Crystal & Space group & System & Method & Remark & Result \\
\hline
Al(C2H5)Cl2 adsorbed on Al/Ru-terminated RuAl(110) & - & - & rev-vdW-DF2 & this method missed its lab check & adsorption energy ΔE_ads (exothermic negative) -2.37 eV; formation energy (reference phases: Al(s), CH4(g), HCl(g), H2(g)) -3.12 eV \\
transition state in the aqueous cleavage of the Ta-N bond of TaO(OH)2-NHTaO(OH)2 (a cluster model of the oxidised surface of a nitride of Ta) by OH⁻ & - & 3 further explicit waters, etchant at 1 mol/L, hydrolysis; at this point: Ta-N breaks & ωB97M-V/SMD//B3LYP-D4 & - & Wiberg bond order between the central Ta and the leaving N 0.07 \\
hydrogenated amorphous SiC with 42 atomic percent hydrogen (simulated as Si40C44H60) & - & reaction Si-H + HBr → Si-Br + H2 of one molecule with one Si-H bond, attack at Si bearing 1 H and 3 C, leaving H attached to 1 Si, at one 1.5 Å bond selected for a low-energy TS & r²SCAN on r²SCAN+rVV10 geometries & the same calculation in r2SCAN+rVV10 missed its lab check on reaction energies; the glass is a bond-switching model & reaction energy (relative to the gas-phase molecule and pristine glass, by-product in the gas phase, negative if exothermic) -0.38 eV \\
gaseous GeMe3(tBu) & - & name: (tert-butyl)trimethylgermane & binary-encounter-Bethe (BEB) theory on G0W0 levels//ωB97X-D3(BJ) & not checked against measurements & energy of the electron-impact ionisation cross-section maximum 69 eV \\
reaction 151/5 CuAl(s) + Cu(hfac)(cod)(g) → 52/15 Cu9Al4(s) + 2/3 Al2O3(s) + 13/4 Al4C3(s) + 2 AlF3(s) + 13/4 CH4(g) & - & cod: 1,5-cyclooctadiene, hfac: hexafluoroacetylacetonate & rev-vdW-DF2 & this method missed its lab check, putting depositions too far uphill & reaction energy (electronic) -27.51 eV; free energy change of the reaction at 200 °C, 1 bar of each gas -28.57 eV; free energy change of the reaction at 300 °C, 1 bar of each gas -28.67 eV; free energy change of the reaction at 400 °C, 1 bar of each gas -28.80 eV \\
bare AlAs (110) surface & - & reaction P2(g) → P2* (adsorption of a growth species), simulation cell of area 1.36 nm² & r²SCAN+rVV10 & not checked against measurements & ΔE_ads, negative for binding -1.20 eV \\
2H-WSe2 & P63/mmc & N on Se's site next to Re on W's site, 2H polytype, at the measured lattice, charge 0, Cs symmetry, local vibrational mode: the 2nd highest of 4 & r²SCAN & - & harmonic wavenumber ν̃ 571 cm⁻¹; ν̃_harm (¹⁴N → ¹⁵N at the defect's N) 552 cm⁻¹ \\
HfS2 (P-3m1) with 1.04% Br substitution for S (3.1×10²⁰ cm⁻³) & - & bulk layered host at its undoped r2SCAN+rVV10 lattice constants, regularly spaced neutral dopants, without spin-orbit effects & LAK on r²SCAN+rVV10 geometries & the same calculation in HSE06 missed its lab check & theoretical ΔEg on doping (host-like band edges) -0.002 eV \\
wurtzite GaN & - & (Mn_Ga + B_Ga) complex, charge 0, C1 symmetry, atom: the defect's B, with 4 N as neighbours & r²SCAN & - & single-atom spring constant k_max along the stiffest direction with all other atoms clamped 17.6 eV/Å²; middle eigenvalue of the on-site force-constant matrix with all other atoms held fixed 15.5 eV/Å²; minimum principal value of the onsite force-constant tensor Φii (all other atoms clamped) 14.7 eV/Å² \\
clean Si0.5Ge0.5(001)-2×1 & - & band of the Si-H stretch of SiH bonded to two Ge and Si (one mode per cell) at the reacting site after the step BH3(g) → BH2* + H* (at the two atoms of one dimer (bare Si and bare Si)), 2.5 nm² cell & r²SCAN+rVV10 & the product may have lower forms & band position (harmonic approximation) 2124 cm⁻¹; anharmonic wavenumber ν̃_anh (Morse approximation) 2043 cm⁻¹; harmonic wavenumber after deuteration (H → D) 1527 cm⁻¹ \\
initially bare Si-Co-Si-trilayer-terminated CoSi2(111) after adsorption of 12.8 O per nm² & - & reaction 1/2 O2(g) → O(surface), cell area 1.10 nm² & RPBE//r²SCAN+rVV10 & not checked against measurements; a rebuilt layer, which a real surface needn't reach & cumulative average reaction energy up to this coverage, starting from zero -3.52 eV; ΔEr averaged over the coverage interval starting at 8.2 nm⁻² and ending at this coverage -4.06 eV \\
alpha-quartz SiO2 & P3221 & interstitial K, charge 0, spin 1/2, about C1 symmetry, nucleus: O with 2 Si at 1.61 to 1.74 Å and 1 K at 2.40 Å, 1.74 Å from the atom with the most spin & HSE06 & this charge is never the stable one & isotropic ¹⁷O HFCC -33.9 MHz; electron–nuclear dipolar coupling constant T for ¹⁷O (A∥ = A_iso + 2T) -2.55 MHz; oxygen-17 quadrupole coupling constant (QCC) -6.27 MHz; quadrupole asymmetry parameter 0.23; net spin within the atom's Voronoi cell 0.024 electrons; spin-up minus spin-down s occupation in the atom's PAW sphere 0.004 electrons \\
amorphous SiO2 layer between (001)-oriented TiN electrodes with an additional 1.7 oxygen atoms per square nanometre & - & O atom (bonded to 1 Si at 1.61 Å and 1 Ti at 1.96 Å with an angle of 130°; 2.4 Å from the defect's centre; 2.0 Å into the amorphous SiO2 from the electrode's outer plane) at an O vacancy (2.0 Å into the amorphous SiO2 from the electrode's outer plane) in a stack & LAK ΔSCF on r²SCAN geometries & atoms' shifts narrowly missed their lab check; one small model of the interface; the oxide's binding energies are probably too high & O 1s core-electron binding energy (CEBE) from the Fermi level, with one-line calibration to experiment 530.65 eV \\
Si–Si scission by aqueous N(CH3)4⁺/OH⁻ in SiH(SiH3)F-SiH3 (Si cluster model) & - & associative mechanism, 3 additional explicit waters, preformed etchant complex at 1 mol/L & ωB97M-V/SMD//B3LYP-D4 & this method missed its lab check & ΔG‡(25 °C, largest rise from reactants or any earlier minimum) 30.7 kJ mol⁻¹; log10 k (Eyring, per bond, k in s⁻¹, 25 °C, 1 M preassociated etchant) 7.4 \\
amorphous indium gallium zinc oxide with an atomic ratio of In:Ga:Zn = 3:2:1 & - & O atom (bonded to 4 In; 3.58 Å from the defect) at interstitial H (charge -1; as a hydroxyl; nearest metals In at 2.5 Å, In at 2.6 Å, Ga at 2.6 Å, In at 2.6 Å and In at 2.8 Å) & HSE06 on r²SCAN geometries & such values missed their lab check; a learned potential made the glass; it may ionize in a larger cell; metals trap two of the electrons, and in HSE06 such forms are almost never as stable as charge +1 & ¹⁷O C_Q -3.11 MHz \\
(101)-oriented TiO2/SnO2 superlattice in the rutile structure & - & 3/1 periodicity in cation planes, lattice fixed at its zero-stress parameters, space group P21/c, directions as in ideal rutile, single domain at T = 0 K & LDA & the same calculation in r2SCAN+rVV10 missed its lab check; the rutile cell can't hold a distortion that may lower it; functionals disagree on whether it's polar; undoped rutile TiO2 comes out much too soft & effective dielectric permittivity across the layers for a field swing of ±1 MV/cm 42.1; field-induced out-of-plane polarization at 1 MV/cm 3.64 μC/cm²; energy-storage density W at E = 1 MV/cm (E ⊥ layers) 1.82 J/cm³ \\
4H-SiC & P63mc & Ga on Si's site next to interstitial H, 4H polytype, charge -1, spin 1/2, on the quasi-cubic site of Si, about Cs symmetry, nucleus: Ga with 4 C at 1.99 to 2.01 Å, part of the defect, 2.42 Å from the atom with the most spin & r²SCAN on HSE06 geometries & this charge is never the stable one; the isotropic part lacks core polarization; in a test radical the isotropic part was over 25% off the all-electron value & isotropic hyperfine parameter a(⁶⁹Ga) 76.7 MHz; dipolar hyperfine coupling T(⁶⁹Ga) (A∥ = A_iso + 2T) 3.87 MHz \\
zinc-blende GaP & F-43m & Sn_P defect, charge 0, spin 1/2, about C1 symmetry, nucleus: Ga with 3 P at 2.33 to 2.34 Å and 1 Sn at 2.66 Å, 2.66 Å from the atom with the most spin & HSE06 & the isotropic part lacks core polarization & smallest-magnitude principal value of the ⁶⁹Ga hyperfine tensor 42.5 MHz; gallium-69 hyperfine parameter along the principal axis of second-strongest coupling 43.6 MHz; ⁶⁹Ga principal hyperfine coupling constant (largest in magnitude) 227 MHz \\
single magnesium adatom at a close-packed step of W(110) & - & - & transition-state theory on RPBE with r²SCAN+rVV10's prefactor & the same calculation in r2SCAN+rVV10 missed its lab check on barriers & hopping rate per path along the step edge, at its foot, at 25 °C 1.7e+08 s⁻¹; hopping rate per path along the step edge, at its foot, at 100 °C 1.2e+09 s⁻¹; hopping rate per path along the step edge, at its foot, at 250 °C 1.2e+10 s⁻¹; hopping rate per path along the step edge, at its foot, at 400 °C 4.2e+10 s⁻¹ \\
the gas-phase ion-pair formation e⁻ + MgCl(NEtMe) → Mg(NEtMe)⁺ (rearranged) + Cl⁻ + e⁻ & - & - & PBE0-D3(BJ)//ωB97X-D3(BJ) & not checked against measurements & 0 K thermochemical threshold energy 7.93 eV \\
Zn_Sn–V_S complex in free-standing monolayer 1T-SnS2 & - & - & dielectric-dependent range-separated hybrid r²SCAN & the same atoms are lower as another defect; one charge is never the lowest in HSE06 (negative U); an unsure charge correction; such values missed their lab check & E(+2/+1) - E_VBM 1.23 eV; E_CBM - E(+2/+1) 2.35 eV; ε(+2/+1) vs. vacuum -6.80 eV \\
clean Ru(0001) surface & - & C atom (bonded to H and 2 C, and to Ru of the surface; one of 3 alike) of intact adsorbed ZrCp(NMe2)3, adsorbed at an areal density of 0.99/nm² & r²SCAN ΔSCF on r²SCAN+rVV10 geometries & not checked against measurements; partly dissociated, with a bond stretched by over 18% & core-level C 1s binding-energy shift (relative to C bonded to H, 2 C and Zr in gaseous ZrCp(NMe2)3, after adding the adsorbate-free surface's work function) -0.61 eV; initial-state part of the C 1s shift (relative to C bonded to H, 2 C and Zr in gaseous ZrCp(NMe2)3, after adding the adsorbate-free surface's work function) 1.97 eV; final-state (screening) part of the C 1s shift (relative to C bonded to H, 2 C and Zr in gaseous ZrCp(NMe2)3, after adding the adsorbate-free surface's work function) -2.58 eV \\
amorphous indium gallium zinc oxide with an atomic ratio of In:Ga:Zn = 2:3:1 & - & O atom (bonded to 2 In and 1 Zn; 2.89 Å from the defect) at interstitial H (charge -1; as H on metal; nearest metals Zn at 1.6 Å, Ga at 1.7 Å, Ga at 3.2 Å, Ga at 3.5 Å and Zn at 3.6 Å) & LAK on r²SCAN geometries & such values missed their lab check; a learned potential made the glass; usually not the lowest form at this charge & ¹⁷O C_Q 4.53 MHz \\
a-In-Ga-O (cation ratio In:Ga = 3:1) & - & In atom (neighbours O at 2.06, 2.08, 2.10, 2.16 and 2.32 Å; nearest metal In at 3.22 Å), non-defective cell, melt-quench realization 6 & r²SCAN ΔSCF & not checked against measurements; a learned potential made the glass & ΔBE(In 3d) relative to the In mean in the defect-free film -0.21 eV \\